Simulation summary

Within r2SCAN meta-GGA, monoclinic Ag$_{5}$Cl$_{2}$F$_{3}$ (C2/m) is found to have a hole effective mass along [010] of 1.3 m0, a hole effective mass m$_{h}$* at 24° from the (001) normal of 2.0 m0 and an effective hole mass 2° away from the [10−1] direction of 3.8 m0.
Within r2SCAN+rVV10, triclinic C$_{17}$H$_{12}$ClNO$_{2}$ (P-1) is found to have a hole effective mass m$_{h}$* at 13° from [010] of 2.5 m0, an effective hole mass 5° away from the [1−11] direction of 4.2 m0 and a valence-band hole effective mass at an angle of 16° to the reciprocal axis a* of 5.9 m0.